Computed values

[r2SCAN] VCoSi (No. 166), H_{i}⁰, supercell of 24 atoms: total magnetic moment per cell = 1 μB, largest on-site spin moment = 0.811 μB
[HSE06] KNbO3 (P4mm), Co substituting for Nb, 16.7% Co: total magnetic moment per cell = 2 μB, largest on-site spin moment = 1.209 μB
[LDA] ZrCl2I2 (No. 13), V_{I}⁰, supercell of 30 atoms: total magnetic moment per cell = 1 μB, largest on-site spin moment = 0.414 μB
[rVV10] orthorhombic CuGeO3 (No. 51), S_{O} (3-fold site), sublattice concentration 1/18 (remark: not the ground state; doubtful: the moment doesn't fit the electron count, so bands are partly filled on this k-mesh): total magnetic moment per cell = 5.106 μB, largest on-site spin moment = 0.626 μB
[LDA] Mo4Cr2S4AsSe7 (No. 8), pair arrangement: intermediate (remark: doubtful): total magnetic moment per cell = 0.372 μB, largest on-site spin moment = 0.199 μB
[LDA] wolframite-type ScNbO4 (P2/c), Ru substituting for Sc, 1 in 4: total magnetic moment per cell = 1 μB, largest on-site spin moment = 0.740 μB
[r2SCAN] stannite-type Cu2CdSnTe4, Fe_{Cd}, sublattice concentration 1/4 (remark: doubtful: the moment doesn't fit the electron count, so bands are partly filled on this k-mesh): total magnetic moment per cell = 3.852 μB, largest on-site spin moment = 3.357 μB
[r2SCAN+D3(BJ)] BeZnSe2 (No. 33), Bi_{Se} (site 1 of 2), sublattice concentration 1/16: total magnetic moment per cell = 1 μB, largest on-site spin moment = 0.184 μB
[vdW-DF-C09] Y3Sc2In3N8 (C2/m), neutral In vacancy (site 1 of 2), 32-atom cell (remark: doubtful: the moment doesn't fit the electron count, so bands are partly filled on this k-mesh): total magnetic moment per cell = 2.014 μB, largest on-site spin moment = 0.312 μB
[PBEsol+U] Li2Ti6O13 (No. 12), N_{O} (site 2 of 7), 3.85% N-doped: total magnetic moment per cell = 1 μB, largest on-site spin moment = 0.535 μB
[LDA] LiTl2GaF6 (No. 164), V_{Tl}⁰, supercell of 30 atoms: total magnetic moment per cell = 0.999 μB, largest on-site spin moment = 0.312 μB
[r2SCAN+D3(BJ)-ATM] Ca4Sb2S (No. 122), Ca_{i}⁰, supercell of 28 atoms (remark: doubtful: the moment doesn't fit the electron count, so bands are partly filled on this k-mesh): total magnetic moment per cell = 0.778 μB, largest on-site spin moment = 0.169 μB
[r2SCAN] InGaAl4As6 (No. 6), Ga_{As}⁰ (site 5 of 6), supercell of 24 atoms (remark: doubtful): total magnetic moment per cell = 0.222 μB, largest on-site spin moment = 0.035 μB
[r2SCAN] huanzalaite (MgWO4), Sc_{Mg}, sublattice concentration 1/4: total magnetic moment per cell = 1 μB, largest on-site spin moment = 0.263 μB
[r2SCAN] Gd2Sn2O7 (No. 227), Sr_{Gd}, sublattice concentration 1/8: total magnetic moment per cell = 48.01 μB, largest on-site spin moment = 6.915 μB
[vdW-DF2] RbKAuP (No. 38), C_{P} (4-fold site), sublattice concentration 1/8: total magnetic moment per cell = 1 μB, largest on-site spin moment = 0.410 μB
[PBEsol] tetragonal SiS2 (I-42d), Sb substituting for Si, 1 in 8 (remark: doubtful): total magnetic moment per cell = 0.105 μB, largest on-site spin moment = 0.013 μB
[GAM] PtS (No. 84), Cr_{Pt} (site 3 of 3), sublattice concentration 1/16: total magnetic moment per cell = 4.001 μB, largest on-site spin moment = 3.724 μB
[PBEsol] titanite-type CaGe2O5 (No. 15), Cu_{Ge} (4-fold site), sublattice concentration 1/8: total magnetic moment per cell = 3 μB, largest on-site spin moment = 0.936 μB
[PBEsol+U] TaTe4 (P4/mcc), V substituting for Ta, 1 in 8 (remark: doubtful: the moment doesn't fit the electron count, so bands are partly filled on this k-mesh): total magnetic moment per cell = 1.676 μB, largest on-site spin moment = 1.970 μB
[r2SCAN+D3(BJ)] LaHfNO2 (No. 24), V_{La}⁰, supercell of 30 atoms: total magnetic moment per cell = 3 μB, largest on-site spin moment = 0.419 μB
[optB88-vdW] X2-Y2SiO5 (C2/c), Sr substituting for Y (6-fold site), 1 in 8: total magnetic moment per cell = 1 μB, largest on-site spin moment = 0.462 μB
[PBEsol] ordered In0.2Ga0.8N (No. 8), V_{Ga}⁰ (site 1 of 4), supercell of 30 atoms: total magnetic moment per cell = 3 μB, largest on-site spin moment = 0.510 μB
[PBEsol] Mg3BN3 (P4/mmm), Fe substituting for B, 1 in 8: total magnetic moment per cell = 1 μB